Calculated properties

compound	space group	system	method	remark	result
hexagonal Pd2Ge	P-62m, hexagonal	-	DFT-r2SCAN	-	volume 15.1 Å³ per atom
Ni2GaO4	Fd-3m, cubic	species: H2	DFT-r2SCAN	-	energy given off on taking up H2 2.39 eV per molecule; mass that the first step takes up as H2 0.22 %
ZrSe2S	P21/m	-	the study of doping limits (r2SCAN+rVV10, against HSE06's band edges)	-	p-type doping limit above the valence-band top -0.30 eV
Mn4FeGe3	P-31m	(2-1-12) surface	DFT-r2SCAN	-	surface energy 1.27 J/m²
Sc2NbCrC3(31-2) surface	C2/m, monoclinic	-	DFT-r2SCAN	-	work function 3.60 eV
RhCuBe2	P4/mmm, tetragonal	-	DFT-r2SCAN	-	bulk modulus 192 GPa
Ti2Si	P63/mmc, hexagonal	-	DFT-r2SCAN	the magnetic order is undecided	magnetic moment 0.00 μB per atom
MgCdSe2	P-4m2, tetragonal	-	G0W0 from r2SCAN (with r2SCAN's spin-orbit coupling added)	-	calculated least direct gap by G0W0 with spin-orbit coupling 2.91 eV; calculated excess of the least direct gap over the band gap by G0W0 with spin-orbit coupling 0.00 eV
Mg2GaSbN4	Pmn21	-	DFT-r2SCAN	-	calculated band gap 1.85 eV
FeZn	P4/mmm, tetragonal	-	DFT-r2SCAN	-	shear modulus 55 GPa; Young's modulus 147 GPa
Y3Ni4Si4	Immm	-	DFT-r2SCAN	-	magnetic moment 0.00 μB per atom
Ti2Ta4Nb5(1-33) surface	P-1, triclinic	-	DFT-r2SCAN	-	work function 3.60 eV
LiSi3P3	Pbam, orthorhombic	-	DFT-r2SCAN	-	magnetic moment 0.00 μB per atom
PbBi8Ge7Se20	P3m1, trigonal	-	r2SCAN+rVV10	-	magnetic moment 0.00 μB per atom
Ba2Nb2O7	C2/m, monoclinic	-	DFT-HSE06	-	calculated band gap 5.85 eV
Mn2Ni5Si	P4/mmm, tetragonal	-	DFT-r2SCAN	-	bulk modulus 182 GPa
Cu12(NO4)(PO4)3	P3m1	-	r2SCANh	-	density 5.27 g/cm³; energy above competing phases 263 meV/atom
Hf2SnC MAX phase	-	-	DFT-r2SCAN	-	formation energy -0.83 eV per atom
Zr8Mo4SbO20(PO4)7	P1, triclinic	-	DFT-HSE06	-	magnetic moment 0.00 μB per atom
Mn3Fe3Ga2	Pmmm, orthorhombic	-	DFT-r2SCAN	-	formation energy -0.11 eV per atom
Y2Zn3(010) surface	Immm, orthorhombic	-	DFT-r2SCAN	-	surface energy 1.18 J/m²
Y2Sc2Ga2O	I4/mmm, tetragonal	-	DFT-HSE06	-	calculated band gap 0.00 eV
CuZn3O(PO4)2	C2/m, monoclinic	-	DFT-r2SCAN	-	density 4.66 g/cm³; energy above competing phases 36 meV/atom; cohesive energy 4.63 eV/atom
Ni7PdSi8	P-1, triclinic	interstitial Ni	DFT-r2SCAN	-	binding energy of one added Ni atom -0.26 eV; volume that one added Ni atom takes up 12.0 Å³; change of the cell's net moment with one Ni atom added 0.00 μB
Pt2HfSi	Pnma, orthorhombic	neutral Hf vacancy defect	DFT-r2SCAN	-	change of the net moment by a vacancy 0.00 μB
CaLaNi2Si2	P-3m1	(0001) surface	DFT-r2SCAN	-	adsorption energy of whole NH3 in r2SCAN -0.79 eV
Nb3Mo2Ru(132) surface	Cmmm, orthorhombic	-	DFT-r2SCAN	-	surface energy 2.76 J/m²
Cd4GeSe6(11-2) surface	Cc, monoclinic	-	r2SCAN+rVV10	-	surface energy 0.49 J/m²
GdMo5O8	P21/c, monoclinic	-	r2SCAN+U	-	volume 12.7 Å³ per atom
RhInSb	Aem2, orthorhombic	-	r2SCAN+rVV10	-	magnetic moment 0.00 μB per atom
Hf4Cd2N	Fd-3m	(100) surface	r2SCAN+rVV10	-	work function 3.96 eV
Nb3Sb2Te5	Pm-3m	-	r2SCANh	-	formation energy -0.51 eV per atom